Computed values

At the r²SCAN level, an O atom (bonded to 2 In and 1 Zn; 3.95 Å from the defect) at an O vacancy holding two H (charge +2; as one H on metal and a hydroxyl; the missing O was bonded to 2 Ga and 1 Zn; nearest metals Ga at 1.7 Å, Ga at 1.9 Å, In at 4.0 Å, Ga at 4.0 Å and Zn at 4.2 Å) in InGaZnO4 (amorphous, low density, 5.24 g/cm³) (remark: such values missed their lab check; a learned potential made the glass) shows a quadrupole coupling C_Q of ¹⁷O of 5.37 MHz and a field-gradient asymmetry η of 0.83.